{"compound": "α-cristobalite SiO2(101) surface with 4.9 single silanols/nm²", "system": "etch step (*O)3Si(SH) + HF(g) + H2O(g) → (*O)3SiF + H2O(g) + H2S(g) (HF replacing SH, with H2O as the proton's relay), 1.63 nm² cell", "method": "HSE06-D3(BJ)//r2SCAN+rVV10", "computed gap of the thin slab with its surface states (before the step) [eV]": 6.45, "highest occupied level of the slab (before the step, relative to vacuum) [eV]": -7.90, "lowest unoccupied level of the slab (before the step, relative to vacuum) [eV]": -1.45, "computed gap of the thin slab with its surface states (at the transition state) [eV]": 6.66, "computed gap of the thin slab with its surface states (after the step, with any gaseous product gone) [eV]": 7.57, "highest occupied level of the slab (after the step, with any gaseous product gone, relative to vacuum) [eV]": -8.91}